Crystal & Space group & System & Functional & Remark & Result \\
\hline
HfSi2 & Cmcm & jump of one host Hf atom into a neighboring Hf vacancy, 3.64 Å jump with fractional vector 0, 0, -1 & r²SCAN + a wind-force scattering model & this method missed its lab check; another atom leaves its site on the way; its sign is often wrong in transition metals & wind effective valence times resistivity, K, with the current parallel to the atomic jump (negative sign for a wind force along the electron flow) -70 uOhm cm \\
Ag (silver) & Fm-3m & exchange of a solute Hf atom with a neighboring Ag vacancy, migration path of 2.9 Å, initial-to-final site vector (0, 0.5, 0.5) in crystal coordinates & PBEsol + a wind-force scattering model & the same calculation in r2SCAN missed its lab check & wind effective valence times resistivity, K, with the current parallel to the atomic jump (negative sign for a wind force along the electron flow) -439 uOhm cm \\
W (tungsten) & Im-3m & exchange of a solute Pd atom with a neighboring W vacancy, migration path of 2.74 Å, initial-to-final site vector (0.5, 0.5, 0.5) in crystal coordinates & RPBE + a wind-force scattering model & the same calculation in r2SCAN missed its lab check; its sign is often wrong in transition metals & wind effective valence times resistivity, K, with the current parallel to the atomic jump (negative sign for a wind force along the electron flow) -232 uOhm cm \\
Mo (molybdenum) & Im-3m & exchange of a solute Cu atom with a neighboring Mo vacancy, migration path of 2.73 Å, initial-to-final site vector (0.5, 0.5, 0.5) in crystal coordinates & PBEsol + a wind-force scattering model & the same calculation in r2SCAN missed its lab check; its sign is often wrong in transition metals & wind effective valence times resistivity, K, with the current parallel to the atomic jump (negative sign for a wind force along the electron flow) -41 uOhm cm \\
Zr$_{4}$Al$_{3}$ & P6/mmm & jump of one matrix aluminum atom into an adjacent vacant aluminum site, migration path of 2.72 Å, initial-to-final site vector (0.5, 0.5, 0) in crystal coordinates & PBEsol + a wind-force scattering model & the same calculation in r2SCAN missed its lab check; its sign is often wrong in transition metals & wind effective valence times resistivity, K, with the current parallel to the atomic jump (negative sign for a wind force along the electron flow) 24 uOhm cm \\
Al (aluminum) & Fm-3m & exchange of a solute Rh atom with a neighboring Al vacancy, migration path of 2.83 Å, initial-to-final site vector (0, 0.5, 0.5) in crystal coordinates & r²SCAN + a wind-force scattering model & this method missed its lab check & wind effective valence times resistivity, K, with the current parallel to the atomic jump (negative sign for a wind force along the electron flow) -502 uOhm cm \\
Ti5Si3 & P63/mcm & jump of one host Ti atom into a neighboring Ti vacancy, 2.56 Å jump with fractional vector 0, 0, 0.5, from the 4d Ti site to an equivalent one & RPBE + a wind-force scattering model & the same calculation in r2SCAN missed its lab check; may be far off, as the crystal has few carriers; not relaxed in its magnetic state; its sign is often wrong in transition metals & wind effective valence times resistivity, K, with the current parallel to the atomic jump (negative sign for a wind force along the electron flow) -435 uOhm cm \\
Ru (ruthenium) & P6$_{3}$/mmc & exchange of a solute Ge atom with a neighboring Ru vacancy, migration path of 2.64 Å, initial-to-final site vector (0.33, 0.67, 0.5) in crystal coordinates & PBEsol + a wind-force scattering model & the same calculation in r2SCAN missed its lab check; its sign is often wrong in transition metals & wind effective valence times resistivity, K, with the current parallel to the atomic jump (negative sign for a wind force along the electron flow) 86 uOhm cm \\
HfAl & Cmcm & jump of one matrix aluminum atom into an adjacent vacant aluminum site, migration path of 4.18 Å, initial-to-final site vector (1, 0.14, 0.5) in crystal coordinates & LAK + a wind-force scattering model & the same calculation in r2SCAN missed its lab check; another atom leaves its site on the way; its sign is often wrong in transition metals & wind effective valence times resistivity, K, with the current parallel to the atomic jump (negative sign for a wind force along the electron flow) -40 uOhm cm \\
Pt$_{2}$Si (diplatinum silicide) & I4/mmm & jump of one matrix platinum atom into an adjacent vacant platinum site, migration path of 2.98 Å, initial-to-final site vector (0, 0, -0.5) in crystal coordinates & PBEsol + a wind-force scattering model & the same calculation in r2SCAN missed its lab check; the scattering model may not suit this case; the calculated sign isn't robust; its sign is often wrong in transition metals; the jump passes through an intermediate minimum & wind effective valence times resistivity, K, with the current parallel to the atomic jump (negative sign for a wind force along the electron flow) 12 uOhm cm \\
Ir (iridium) & Fm-3m & exchange of a solute Hf atom with a neighboring Ir vacancy, migration path of 2.72 Å, initial-to-final site vector (0, 0.5, 0.5) in crystal coordinates & PBEsol + a wind-force scattering model & the same calculation in r2SCAN missed its lab check; its sign is often wrong in transition metals & wind effective valence times resistivity, K, with the current parallel to the atomic jump (negative sign for a wind force along the electron flow) 82 uOhm cm \\
Rh$_{2}$Si & Pnma & jump of one matrix rhodium atom into an adjacent vacant rhodium site, Rh(4c) → equivalent Rh(4c), d = 2.81 Å, jump vector (0.32, -0.5, 0.14) in units of a, b, c, nearest neighbor Si at 2.39 Å & LAK + a wind-force scattering model & the same calculation in r2SCAN missed its lab check; its sign is often wrong in transition metals & wind effective valence times resistivity, K, with the current parallel to the atomic jump (negative sign for a wind force along the electron flow) -171 uOhm cm \\
Al$_{3}$Zr (zirconium trialuminide) & Pm-3m & jump of one matrix aluminum atom into an adjacent vacant aluminum site, migration path of 2.89 Å, initial-to-final site vector (0.5, 0.5, 0) in crystal coordinates & RPBE + a wind-force scattering model & the same calculation in r2SCAN missed its lab check; its sign is often wrong in transition metals & wind effective valence times resistivity, K, with the current parallel to the atomic jump (negative sign for a wind force along the electron flow) -44 uOhm cm \\
TiSi$_{2}$ (titanium disilicide) & Fddd & jump of one matrix titanium atom into an adjacent vacant titanium site, d = 3.19 Å, Δr = (0.25, 0.25, -0.25) in fractional coordinates, a < b < c setting & RPBE + a wind-force scattering model & the same calculation in r2SCAN missed its lab check; its sign is often wrong in transition metals & wind effective valence times resistivity, K, with the current parallel to the atomic jump (negative sign for a wind force along the electron flow) -400 uOhm cm \\
HfSi (hafnium monosilicide) & Pnma & jump of one matrix silicon atom into an adjacent vacant silicon site, migration path of 2.45 Å, initial-to-final site vector (-0.09, 0.5, 0.28) in crystal coordinates & RPBE + a wind-force scattering model & the same calculation in r2SCAN missed its lab check; its sign is often wrong in transition metals & wind effective valence times resistivity, K, with the current parallel to the atomic jump (negative sign for a wind force along the electron flow) -99 uOhm cm \\
OsSi (osmium monosilicide) & Pm-3m & jump of one matrix silicon atom into an adjacent vacant silicon site, migration path of 2.94 Å, initial-to-final site vector (1, 0, 0) in crystal coordinates & r²SCAN + a wind-force scattering model & this method missed its lab check; the scattering model may not suit this case; the calculated sign isn't robust; its sign is often wrong in transition metals & wind effective valence times resistivity, K, with the current parallel to the atomic jump (negative sign for a wind force along the electron flow) -17 uOhm cm \\
Nb & Im-3m & jump of one solute Ge atom into a neighboring Nb vacancy, 2.86 Å jump with fractional vector 0.5, 0.5, 0.5 & RPBE + a wind-force scattering model & the same calculation in r2SCAN missed its lab check; its sign is often wrong in transition metals & wind effective valence times resistivity, K, with the current parallel to the atomic jump (negative sign for a wind force along the electron flow) 74 uOhm cm \\
Ta (tantalum) & Im-3m & exchange of a solute Re atom with a neighboring Ta vacancy, migration path of 2.86 Å, initial-to-final site vector (0.5, 0.5, 0.5) in crystal coordinates & LAK + a wind-force scattering model & the same calculation in r2SCAN missed its lab check; its sign is often wrong in transition metals & wind effective valence times resistivity, K, with the current parallel to the atomic jump (negative sign for a wind force along the electron flow) 71 uOhm cm \\
YSi (yttrium monosilicide) & Cmcm & jump of one matrix yttrium atom into an adjacent vacant yttrium site, migration path of 3.69 Å, initial-to-final site vector (-0.5, -0.22, -0.5) in crystal coordinates & r²SCAN + a wind-force scattering model & this method missed its lab check; its sign is often wrong in transition metals & wind effective valence times resistivity, K, with the current parallel to the atomic jump (negative sign for a wind force along the electron flow) -175 uOhm cm; wind effective valence times resistivity, K, for current flow parallel to a (negative sign for a wind force along the electron flow) -401 uOhm cm; electron-wind force coefficient K, Z$_{wind}$ × ρ, b-axis current (minus sign means driven along the electron flow) -101 uOhm cm; wind-force parameter K = Z*$_{w}$ ρ for c-axis current (negative when the electron wind pushes the atom along the electron flow) -1 uOhm cm \\
Au (gold) & Fm-3m & exchange of a solute Ge atom with a neighboring Au vacancy, migration path of 2.92 Å, initial-to-final site vector (0, 0.5, 0.5) in crystal coordinates & PBEsol + a wind-force scattering model & the same calculation in r2SCAN missed its lab check & wind effective valence times resistivity, K, with the current parallel to the atomic jump (negative sign for a wind force along the electron flow) -353 uOhm cm \\
Cu$_{3}$Al & Pmmn & jump of one matrix aluminum atom into an adjacent vacant aluminum site, migration vector (-1, 0, 0) in lattice coordinates, length 4.19 Å, a < b setting & r²SCAN + a wind-force scattering model & this method missed its lab check & wind effective valence times resistivity, K, with the current parallel to the atomic jump (negative sign for a wind force along the electron flow) -30 uOhm cm \\
Al$_{6}$Re & Cmcm & jump of one matrix aluminum atom into an adjacent vacant aluminum site, Al(8g) → equivalent site, jump length 2.74 Å, fractional displacement (-0.36, 0, 0) & LAK + a wind-force scattering model & the same calculation in r2SCAN missed its lab check; its sign is often wrong in transition metals & wind effective valence times resistivity, K, with the current parallel to the atomic jump (negative sign for a wind force along the electron flow) 134 uOhm cm \\